Relaxed structures from a DFT study of randomly placed Br atoms on Al sites in Al (Fm-3m); 2.9 per 100 lattice sites

They can include metastable forms, forms that only their symmetry keeps from distorting, and reference structures, such as a clean host or a free molecule. Many lattices were held, and may come from another functional. Learned potentials proposed many of the starting structures, and made any amorphous part.

A periodic cell (202 Al and 6 Br atoms), relaxed in PBEsol with the lattice free:
208
Lattice="4.0697 -10.0983 10.12 4.0756 -8.1725 -12.2411 14.1144 6.0268 0.0191" pbc="T T T"
Al 12.188 -6.16 -10.161
Al 14.124 -4.06 -10.176
Al 16.182 -2.136 -10.209
Al 6 -7.928 -10.067
Al 8.071 -6.013 -10.093
Al 10.093 -4.052 -10.114
Al 18.309 -3.998 -10.148
Al 10.146 -8.15 -9.966
Al 12.139 -4.111 -8.164
Al 14.127 -2.056 -8.168
Al 10.179 -10.226 -8.084
Al 12.168 -8.204 -8.096
Al 8.088 -8.057 -8.083
Al 3.993 -8.007 -8.108
Al 14.128 -6.165 -8.134
Al 10.149 -6.093 -8.121
Al 6.015 -6.025 -8.089
Al 18.397 -6.037 -8.053
Al 8.088 -4.078 -8.147
Al 16.151 -4.019 -8.083
Al 16.13 -0.03 -8.128
Al 5.977 -9.929 -7.962
Al 18.216 -8.167 -6.23
Al 16.2 -6.174 -6.206
Al 6.132 -4.091 -6.158
Al 8.165 -2.072 -6.172
Al 12.115 -2.11 -6.161
Al 14.074 -0.051 -6.206
Al 10.205 -12.263 -6.091
Al 6.172 -12.174 -6.138
Al 8.131 -10.181 -6.144
Al 12.162 -10.246 -6.109
Al 10.14 -8.168 -6.114
Al 14.153 -8.226 -6.117
Al 6.069 -8.039 -6.052
Al 12.158 -6.161 -6.124
Al 8.112 -6.116 -6.124
Al 4.037 -6.026 -6.104
Al 10.134 -4.129 -6.139
Al 14.135 -4.145 -6.15
Al 16.123 -2.054 -6.091
Al 18.137 -4.079 -6.043
Al 18.212 -10.217 -4.158
Al 16.204 -8.201 -4.161
Al 14.186 -6.194 -4.152
Al 18.197 -6.173 -4.151
Al 6.257 -2.173 -4.235
Al 12.169 -0.088 -4.167
Al 10.151 -14.233 -4.115
Al 16.198 -12.292 -4.115
Al 8.139 -12.207 -4.117
Al 12.2 -12.234 -4.098
Al 6.089 -10.162 -4.128
Al 10.134 -10.195 -4.114
Al 14.194 -10.222 -4.111
Al 8.109 -8.158 -4.115
Al 12.16 -8.196 -4.11
Al 20.201 -8.185 -4.136
Al 4.058 -8.122 -4.083
Al 10.122 -6.168 -4.104
Al 6.075 -6.107 -4.096
Al 12.134 -4.176 -4.13
Al 8.162 -4.147 -4.103
Al 16.153 -4.148 -4.122
Al 4.146 -4.025 -4.149
Al 14.081 -2.197 -4.137
Al 10.138 -2.14 -4.139
Al 8.101 -0.074 -4.113
Al 13.945 2.099 -4.149
Br 15.902 0.256 -3.811
Br 4.623 -1.477 -2.335
Al 10.202 -0.203 -2.202
Al 8.165 -18.185 -2.116
Al 10.149 -16.199 -2.093
Al 8.118 -14.202 -2.107
Al 12.139 -14.217 -2.076
Al 6.106 -12.189 -2.126
Al 10.148 -12.185 -2.084
Al 14.152 -12.173 -2.062
Al 18.223 -12.217 -2.128
Al 8.116 -10.176 -2.102
Al 12.149 -10.179 -2.093
Al 16.202 -10.21 -2.111
Al 20.219 -10.189 -2.105
Al 6.109 -8.169 -2.093
Al 10.137 -8.179 -2.083
Al 14.182 -8.177 -2.111
Al 18.201 -8.18 -2.122
Al 8.128 -6.173 -2.09
Al 12.14 -6.166 -2.1
Al 16.184 -6.178 -2.123
Al 6.207 -4.172 -2.067
Al 14.14 -4.211 -2.105
Al 18.202 -4.164 -2.09
Al 10.098 -4.132 -2.079
Al 12.099 -2.219 -2.08
Al 16.171 -2.224 -2.075
Al 12.057 1.966 -2.056
Al 14.089 4.01 -2.12
Al 16.103 -14.131 -1.971
Al 4.162 -6.118 -2.045
Al 2.25 -3.81 -2.023
Al 8.083 -2.045 -2.045
Al 13.971 -0.226 -2.037
Al 6.361 0.351 -1.976
Br 8.615 1.976 -1.477
Al 14.151 1.869 -0.314
Al 16.151 -0.141 -0.191
Al 8.066 -16.143 -0.05
Al 10.121 -14.156 -0.052
Al 8.113 -12.158 -0.072
Al 10.125 -10.166 -0.055
Al 14.164 -10.153 -0.075
Al 18.225 -10.169 -0.079
Al 6.098 -10.15 -0.086
Al 4.071 -8.158 -0.07
Al 8.113 -8.163 -0.057
Al 12.149 -8.158 -0.073
Al 16.183 -8.165 -0.091
Al 20.201 -8.133 -0.077
Al 6.115 -6.179 -0.052
Al 10.132 -6.176 -0.054
Al 14.147 -6.146 -0.068
Al 18.193 -6.143 -0.08
Al 4.111 -4.169 -0.077
Al 16.16 -4.166 -0.076
Al 14.121 -2.236 -0.1
Al 1.846 -2.014 -0.067
Al 12.015 -0.195 -0.099
Al 12.152 4.086 -0.072
Al 12.144 -12.165 -0.049
Al 16.202 -12.147 -0.049
Al 8.176 -4.194 -0.024
Al 12.098 -4.152 -0.033
Al 10.023 -2.109 -0.033
Al 6.161 -2.351 0.088
Al 7.866 -0.236 0.206
Al 5.965 2.066 0.177
Br 4.121 -0.429 0.447
Al 10.412 1.99 0.356
Al 14.127 -0.306 1.837
Al 15.86 1.753 1.819
Al 6.091 -12.12 1.934
Al 16.179 -10.134 1.949
Al 18.175 -8.108 1.93
Al 16.138 -6.115 1.944
Al 18.164 -4.109 1.947
Al 16.168 -2.115 1.938
Al 8.12 -14.111 1.959
Al 14.192 -12.153 1.952
Al 10.144 -12.141 1.983
Al 8.104 -10.133 1.97
Al 12.155 -10.148 1.969
Al 6.063 -8.116 1.961
Al 10.146 -8.148 1.965
Al 14.144 -8.131 1.955
Al 4.011 -6.097 1.958
Al 8.133 -6.148 1.995
Al 12.124 -6.13 1.977
Al 10.102 -4.112 2.026
Al 14.116 -4.107 1.983
Al 12.051 -2.089 1.997
Al 9.977 -0.151 2.043
Al 6.144 -4.232 2.059
Al 8.022 -2.158 2.132
Br 12.465 1.892 2.227
Br 3.553 -2.598 2.479
Al 6.099 -14.087 3.884
Al 6.03 -10.101 3.949
Al 16.143 -8.102 3.942
Al 8.14 -12.102 4.005
Al 14.195 -10.155 3.966
Al 10.134 -10.138 4.032
Al 4.022 -8.076 3.991
Al 8.112 -8.074 3.956
Al 12.135 -8.141 4.024
Al 10.123 -6.103 4.026
Al 14.135 -6.1 3.978
Al 18.152 -6.066 3.959
Al 12.131 -4.09 4.039
Al 16.136 -4.054 3.972
Al 14.119 -2.04 4.005
Al 16.132 -0.013 3.979
Al 6.104 -6.15 4.055
Al 8.092 -4.133 4.101
Al 10.076 -2.127 4.098
Al 12.032 -0.142 4.126
Al 4.177 -4.247 4.253
Al 7.985 -9.963 5.884
Al 6.041 -12.145 5.951
Al 6.024 -8.07 6.041
Al 10.125 -8.091 6.029
Al 14.212 -8.137 5.96
Al 12.143 -6.103 6.048
Al 16.128 -6.024 5.974
Al 18.147 -4.051 6.023
Al 14.143 -4.023 6.022
Al 16.133 -2.022 6.032
Al 4.039 -6.129 6.131
Al 8.101 -6.127 6.108
Al 10.113 -4.101 6.104
Al 12.114 -2.087 6.11
Al 5.988 -10.035 8.024
Al 14.255 -5.949 7.998
Al 4.04 -8.052 8.098
Al 8.086 -8.078 8.1
Al 10.104 -6.082 8.136
Al 16.198 -4.01 8.076

A periodic cell (202 Al and 6 Br atoms), relaxed in PBEsol with the lattice free:
208
Lattice="3.9766 -8.0557 -12.145 -12.2804 4.0385 -8.22 8.0987 12.0777 -3.9957" pbc="T T T"
Al -2.189 4.01 -22.357
Al -4.228 2.024 -22.346
Al -0.148 6.002 -22.34
Al -4.244 4.019 -20.354
Al -2.21 6.008 -20.357
Al -6.29 -2.006 -20.346
Al -4.248 -0.026 -20.32
Al -0.138 4.02 -20.336
Al -0.215 8.036 -20.313
Al -2.276 1.987 -20.25
Al 1.848 6.109 -20.183
Al -6.294 -4.013 -18.3
Al -8.321 -2.008 -18.349
Al -4.229 -2.002 -18.277
Al -6.276 -0.004 -18.327
Al -2.178 -0.021 -18.302
Al -4.261 1.995 -18.303
Al -0.144 1.986 -18.315
Al -2.224 3.998 -18.324
Al 1.87 3.965 -18.324
Al -4.252 6.028 -18.344
Al -0.238 5.996 -18.315
Al -2.243 8.021 -18.324
Al -0.258 10.053 -18.341
Al 3.952 2.06 -18.19
Al 3.899 6.125 -18.164
Al 1.818 8.06 -18.232
Al 5.967 4.091 -18.146
Al -6.327 2.02 -16.364
Al -4.264 4.014 -16.36
Al 1.728 5.886 -16.379
Al -0.281 8.026 -16.352
Al 4.142 8.258 -16.373
Al -6.303 -2.022 -16.31
Al -2.138 -1.978 -16.272
Al -8.323 -0.006 -16.348
Al -4.225 0.008 -16.281
Al -0.079 0.035 -16.277
Al -2.213 1.979 -16.297
Al -0.229 3.949 -16.299
Al -2.265 5.996 -16.295
Al -4.277 8.004 -16.312
Al -2.276 10.037 -16.314
Al 1.78 10.124 -16.342
Al -2.096 -5.969 -16.233
Al -0.067 -3.959 -16.217
Al -4.211 -3.949 -16.194
Al 1.937 -1.948 -16.194
Al 3.959 0.041 -16.191
Al 5.971 2.047 -16.167
Al 1.899 2.072 -16.205
Al 8.001 4.05 -16.153
Al 3.899 4.105 -16.178
Al 5.94 6.102 -16.15
Br 2.261 7.838 -14.617
Al -6.353 0.006 -14.363
Al -4.353 2.074 -14.386
Al -0.26 10.081 -14.384
Al -2.059 -3.964 -14.279
Al -4.244 -1.974 -14.334
Al -2.004 0.013 -14.349
Al -8.328 2.006 -14.305
Al -2.254 3.892 -14.288
Al -6.363 4.017 -14.311
Al -4.333 5.919 -14.332
Al -0.292 5.926 -14.263
Al -6.304 8.006 -14.299
Al -2.236 7.985 -14.3
Al -4.286 10.024 -14.339
Al -2.236 12.082 -14.342
Al -0.112 -6.001 -14.155
Al 1.934 -3.985 -14.161
Al -0.061 -1.965 -14.209
Al 5.99 0.013 -14.152
Al 1.92 0.055 -14.2
Al -0.124 2.065 -14.188
Al 3.93 2.061 -14.177
Al 1.891 4.104 -14.177
Al 3.963 -1.964 -14.148
Al 8.036 1.999 -14.134
Al 6.031 3.992 -14.149
Al 10.064 4.008 -14.126
Al 8.011 6.042 -14.143
Al 6 8.063 -14.124
Al 4.085 5.936 -14.04
Al 0.267 8.086 -12.63
Br -3.946 0.132 -12.436
Al -2.364 5.864 -12.384
Al -4.358 7.888 -12.355
Al -8.31 0.012 -12.341
Al -10.327 2.001 -12.272
Al -4.266 3.891 -12.252
Al -8.295 4.009 -12.251
Al -0.239 11.885 -12.321
Al -4.318 12.193 -12.32
Al 1.953 -6.041 -12.159
Al -0.079 -4.018 -12.163
Al 3.953 -4.02 -12.155
Al -1.959 -1.997 -12.165
Al 1.927 -1.977 -12.169
Al 3.948 0.029 -12.159
Al -0.093 0.074 -12.181
Al -6.325 2.007 -12.216
Al 1.908 2.057 -12.16
Al -6.295 5.947 -12.249
Al -6.193 10.048 -12.218
Al -2.127 14.03 -12.183
Al -4.164 16.089 -12.202
Al 5.988 -2.013 -12.134
Al 6.001 2.002 -12.138
Al -2.027 2.146 -12.07
Al 3.995 3.987 -12.103
Al 8.037 4.001 -12.128
Al -0.117 4.112 -12.125
Al 1.964 6.008 -12.055
Al 6.034 6.014 -12.078
Al 10.034 6.022 -12.124
Al 8.034 8.049 -12.11
Al 4.034 8.095 -12.063
Al 1.988 10.151 -12.071
Br -2.574 10.291 -11.799
Br -1.436 7.764 -10.773
Al -6.176 -0.128 -10.272
Al -8.331 2.02 -10.301
Al 1.936 -4.03 -10.154
Al 3.967 -2.026 -10.16
Al 1.955 0.004 -10.176
Al -10.279 4.024 -10.199
Al -6.223 4.034 -10.196
Al -8.244 6.044 -10.205
Al -4.205 6.02 -10.216
Al -6.196 8.007 -10.19
Al -0.044 -2.012 -10.135
Al -4.03 -1.947 -10.139
Al -1.988 0.03 -10.106
Al 5.997 -0.019 -10.142
Al 3.988 1.983 -10.12
Al -4.173 2.057 -10.121
Al -0.032 2.075 -10.065
Al 2.037 3.994 -10.106
Al 6.017 4.003 -10.091
Al -2.109 4.14 -10.138
Al 4.013 6.046 -10.082
Al 8.025 6.021 -10.088
Al 10.024 8.048 -10.103
Al 2.001 8.09 -10.105
Al 6.035 8.053 -10.086
Al 0.126 5.933 -9.979
Al -4.327 10.003 -9.982
Al 4.063 10.039 -10.042
Al 0.149 10.27 -9.976
Al -1.924 12.239 -9.998
Al 2.205 12.063 -9.925
Al -0.13 14.281 -9.949
Al -0.032 -0.034 -8.166
Al -2.155 2.094 -8.17
Al -8.28 4.09 -8.175
Al -6.181 6.014 -8.155
Al -4.091 8.014 -8.177
Al -2.046 10.059 -8.18
Al -2.053 -2.006 -8.092
Al 1.967 -2.039 -8.128
Al -4.024 0.001 -8.142
Al 3.975 -0.025 -8.142
Al 2.03 1.991 -8.127
Al 5.964 1.973 -8.115
Al -4.172 4.048 -8.139
Al 4.016 4.032 -8.083
Al -0.002 4.06 -8.072
Al 6.014 6.026 -8.06
Al -2.11 6.079 -8.108
Al 8.026 8.063 -8.095
Br -6.527 1.69 -7.952
Al 2.04 6.059 -8.023
Al 0.026 8.097 -8.007
Al 4.011 8.054 -8.049
Al 2.056 10.085 -7.971
Al 6.032 10.057 -8.03
Al 4.067 12.079 -7.953
Al 0.043 12.198 -8.02
Al -0.058 -1.97 -6.088
Al 2.023 -0.068 -6.071
Al -2.104 -0.039 -6.066
Al -6.103 4.104 -6.074
Al -2.11 4.149 -6.115
Al -4.093 6.086 -6.106
Al -2.045 8.093 -6.114
Al 6.025 8.06 -6.061
Br -0.045 2.032 -5.988
Al 3.94 2.005 -6.048
Al -3.983 2.067 -6.043
Al 2.073 4.102 -6.011
Al -0.021 6.036 -6.035
Al 4.054 6.052 -6.004
Al 2.006 8.066 -6.021
Al 4.021 10.068 -5.991
Al 8.055 10.082 -6.037
Al 6.07 12.093 -5.988
Al -0.027 -0.048 -3.98
Al -2.116 2.051 -3.959
Al 4.073 4.034 -3.99
Al 0.003 4.132 -3.954
Al 2.041 6.082 -3.994
Al 4.062 8.057 -3.999
Al 6.035 10.104 -4.004
Al 2.061 2.038 -3.943
Al -0.012 2.031 -2.033
Al 2.038 4.055 -1.975

A periodic cell (202 Al and 6 Br atoms), relaxed in PBEsol with the lattice free:
208
Lattice="-0.1925 8.0084 12.154 0.1137 -12.15 8.1954 16.2971 -0.2236 -0.1091" pbc="T T T"
Al 4.127 -0.124 0.023
Al 8.163 -0.12 -0.039
Al 16.262 -2.039 1.66
Al 12.113 -2.035 1.85
Al 14.194 -0.082 1.881
Al 1.896 0.133 1.916
Al 8.183 -2.122 2.003
Al 6.126 -0.114 2.03
Al 10.124 -0.09 1.958
Br 3.574 -2.097 2.512
Al 16.332 -5.286 3.71
Br 14.084 -2.736 3.658
Al 16.197 -0.114 3.908
Al 8.26 -4.164 4.049
Al 10.205 -2.127 4.013
Al 8.152 -0.119 4.037
Al 12.16 -0.106 3.984
Al 6.081 1.917 4.037
Al 10.135 1.874 3.997
Al 14.189 1.866 3.964
Al 1.975 1.987 4.043
Al 10.13 -6.268 4.1
Al 4.303 -4.271 4.14
Al 6.223 -2.156 4.089
Al 4.076 -0.023 4.132
Al 13.956 -6.218 4.223
Al 11.974 -4.273 4.191
Br 0.995 -2.804 4.21
Al 4.106 -2.171 6.041
Al 14.155 -0.17 5.98
Al 2.003 -0.062 6.018
Al 10.127 -0.137 6.046
Al 16.2 1.804 5.981
Al 8.117 1.876 6.033
Al 12.131 1.86 6.01
Al 6.202 -8.263 6.11
Al 10.185 -8.281 6.132
Al 14.239 -8.27 6.076
Al 4.238 -6.287 6.129
Al 8.196 -6.253 6.141
Al 6.221 -4.216 6.134
Al 8.172 -2.16 6.066
Al 12.117 -2.17 6.097
Al 6.118 -0.116 6.065
Al 4.05 1.934 6.08
Al 1.959 3.926 6.116
Al 6.094 3.875 6.052
Al 12.091 -6.256 6.215
Al 16.238 -6.313 6.151
Al 2.221 -4.338 6.158
Al 14.166 -4.273 6.194
Al 10.104 -4.213 6.173
Al 16.104 -2.094 6.2
Al 1.998 -7.948 6.322
Al 2.042 -2.12 7.976
Al 4.074 -0.123 8.034
Al 14.138 1.806 8.013
Al 10.099 1.863 8.038
Al 16.173 3.77 8.003
Al 12.09 3.865 8.017
Al 12.281 -12.23 8.077
Al 10.229 -10.254 8.132
Al 14.28 -10.267 8.102
Al 2.114 -10.091 8.128
Al 12.236 -8.269 8.135
Al 4.16 -8.23 8.15
Al 14.228 -6.264 8.143
Al 4.173 -4.177 8.127
Al 8.163 -4.202 8.143
Al 12.15 -4.237 8.146
Al 0.002 -4.059 8.078
Al 10.148 -2.18 8.102
Al 14.102 -2.19 8.082
Al 6.127 -2.146 8.058
Al 8.123 -0.158 8.06
Al 12.134 -0.158 8.066
Al 16.207 -0.152 8.054
Al 1.986 1.926 8.07
Al 6.099 1.88 8.072
Al 4.022 3.886 8.099
Al 8.087 3.874 8.055
Al 6.265 -10.255 8.217
Al 16.28 -8.289 8.154
Al 8.193 -8.247 8.175
Al 10.158 -6.26 8.187
Al 6.171 -6.231 8.162
Al 2.071 -6.107 8.313
Al -0.038 -2.085 9.989
Al 2.044 -0.172 10.008
Al 4.07 1.864 10.04
Al 12.076 1.858 10.019
Al 14.113 3.851 9.987
Al 1.946 3.966 10.049
Al 16.114 5.824 9.99
Al 12.03 5.856 10.045
Al 16.327 -10.262 10.086
Al 16.267 -6.255 10.109
Al 4.169 -6.197 10.149
Al 6.18 -4.158 10.103
Al 14.19 -4.226 10.078
Al 2.061 -4.014 10.066
Al 8.156 -2.166 10.101
Al 12.126 -2.216 10.115
Al 4.117 -2.111 10.059
Al 10.124 -0.168 10.085
Al 14.158 -0.243 10.062
Al 6.103 -0.138 10.08
Al 8.098 1.851 10.08
Al -0.07 2.001 10.107
Al 6.049 3.88 10.081
Al 10.06 3.867 10.066
Al 3.97 5.897 10.102
Al 8.015 5.874 10.089
Al 4.155 -10.257 10.208
Al 8.214 -10.267 10.212
Al 12.249 -10.242 10.151
Al 10.21 -8.261 10.179
Al 14.258 -8.279 10.159
Al 6.171 -8.239 10.195
Al 12.222 -6.251 10.169
Al 8.15 -6.224 10.186
Al 10.151 -4.226 10.153
Al 2.082 -8.125 10.263
Al 14.122 1.807 11.837
Al 0.04 -0.209 11.937
Al 2.107 1.821 11.917
Al 16.174 -4.172 12.01
Al 4.241 -4.077 12.041
Al -0.11 4.08 12.047
Al 14.015 5.841 12.046
Al 10.125 -2.223 12.146
Al 14.174 -2.246 12.063
Al 2.075 -2.136 12.144
Al 6.174 -2.136 12.101
Al 8.152 -0.158 12.118
Al 12.07 -0.173 12.071
Al 4.102 -0.149 12.097
Al 6.091 1.867 12.098
Al 10.087 1.865 12.104
Al 4.031 3.883 12.07
Al 8.054 3.872 12.121
Al 12.081 3.855 12.112
Al 9.993 5.882 12.066
Al 1.867 5.967 12.066
Al 12.247 -8.256 12.196
Al 16.314 -8.316 12.17
Al 4.15 -8.249 12.213
Al 8.186 -8.247 12.201
Al 14.29 -6.272 12.176
Al 6.12 -6.222 12.195
Al 10.187 -6.245 12.185
Al 8.13 -4.215 12.177
Al 12.183 -4.248 12.151
Al 5.974 5.891 12.155
Br 2.135 -5.656 12.64
Al 0.016 1.858 13.628
Al 14.252 3.514 13.923
Al 1.991 3.648 13.942
Al 4.173 -2.178 14.069
Al 1.984 -0.081 14.06
Al 6.15 -0.149 14.108
Al 4.109 1.863 14.1
Al 8.095 1.852 14.143
Al 10.213 -8.264 14.205
Al 14.245 -8.323 14.201
Al 8.148 -6.245 14.209
Al 12.213 -6.246 14.19
Al 6.123 -4.23 14.171
Al 10.14 -4.247 14.178
Al 14.196 -4.225 14.154
Al 12.1 -2.268 14.177
Al 8.11 -2.216 14.173
Al -0.047 -2.071 14.206
Al 10.128 -0.202 14.168
Br 14.21 -0.068 14.217
Al 11.98 1.913 14.198
Al 6.049 3.866 14.17
Al 10.047 3.884 14.159
Al 16.17 -6.355 14.268
Al 4.236 -6.336 14.31
Al 1.995 -3.847 14.512
Al 4.238 -0.1 16.086
Al 10.163 -6.263 16.218
Al 14.189 -6.283 16.206
Al 4.156 -4.324 16.213
Al 8.096 -4.253 16.228
Al 12.124 -4.275 16.215
Al 16.193 -4.33 16.211
Al 6.039 -2.254 16.223
Al 10.051 -2.279 16.223
Al 14.167 -2.32 16.233
Al 8.037 -0.258 16.215
Al 2.175 1.735 16.186
Al 6.136 1.837 16.205
Al 6.168 -6.273 16.28
Al 2.021 -6.135 16.252
Al 11.955 -0.285 16.29
Al -0.071 -0.004 16.289
Br 2.274 -1.855 16.592
Al 10.079 -4.265 18.25
Al 14.123 -4.301 18.22
Al 12.065 -2.273 18.248
Al 6.116 -4.289 18.301
Al 1.986 -4.22 18.336
Al 8.034 -2.252 18.269
Al 16.081 -2.25 18.256
Al 4.165 -2.341 18.434
Al 16.154 -4.236 20.117
